Calculated properties

[r2SCAN meta-GGA] trigonal Al3Ni2 in P-3m1, #164, He hopping between interstitial positions, top of the in-plane migration barrier, (001) plane, He in a 2Al+2Ni environment, host Al off-lattice: net Bader charge of helium = -0.16 e, helium atomic volume V from Bader partitioning = 5.4 Å3
[r2SCAN meta-GGA] hexagonal NTa in P-62m, #189, He bound to the Ta vacancy, lowest-energy Ta site, He coordinated by 6 N and 2 Ta: net Bader charge of helium = -0.06 e, helium atomic volume V from Bader partitioning = 5.2 Å3